BEEF-vdW run on TiCoGa5 (P4/mmm) finished: density ρ = 6.87 g/cm3, total density of states (TDOS) at EF = 0.44 per eV per atom
r²SCAN run on Pb2BeSi2O7 (P4_2/mnm, tetragonal) finished: density ρ = 6.29 g/cm3, ΔE vs. competing phases = 45 meV atom⁻¹, cohesive energy = 5.65 eV per atom
GGA-PBEsol run on mercury titanium nitride Hg3Ti6N4 (P6_3/mmc, hexagonal) finished: density ρ = 9.30 g/cm3, ΔE vs. competing phases = 18 meV atom⁻¹, total density of states (TDOS) at EF = 0.33 per eV per atom
r²SCAN run on barium gold selenide Ba3Au2Se2 (I2_13, cubic) finished: density ρ = 6.95 g/cm3, ΔE vs. competing phases = 182 meV atom⁻¹, cohesive energy = 4.10 eV per atom
r2SCAN+U run on sodium aluminum vanadium oxide Na3Al2V3O12 (Ia-3d, cubic) finished: density ρ = 3.51 g/cm3, ΔE vs. competing phases = -16 meV atom⁻¹
r2SCAN+rVV10 run on Mg14SnTe16 (Cm) finished: density ρ = 3.96 g/cm3, ΔE vs. competing phases = 45 meV atom⁻¹, cohesive energy = 3.13 eV per atom
r²SCAN run on NaCuZnIn2Te5 (P212121) finished: density ρ = 5.46 g/cm3, ΔE vs. competing phases = 28 meV atom⁻¹, cohesive energy = 2.79 eV per atom
r2SCAN+U run on Li4NiFeSc4O10 (C2/c) finished: density ρ = 4.05 g/cm3, ΔE vs. competing phases = 24 meV atom⁻¹